First-principles data

crystal; system; method; remark; result
polar orthorhombic Hf0.5Zr0.5O2 with Ti substituting for 6.25% of the cations; (001) layer biaxially strained by +3%, one Hf15Zr15Ti2O64 quasirandom cell, no configurational averaging; HSE06 on r2SCAN+rVV10 geometries; not checked against measurements; theoretical bandgap (counting any defect levels) 4.79 eV
amorphous Nb2O5 with one added Ru atom; charge q = +4, E_F − E_VBM = E_g/2, mean of the per-cell minimum-energy sites; r2SCAN+rVV10 on r2SCAN geometries; "not checked against measurements; a learned potential made the glass; the glass settled further in some cells"; "E_sol vs. bulk Ru -0.22 eV; formation energy with μ_Ru set to the energy of an isolated Ru atom -6.89 eV"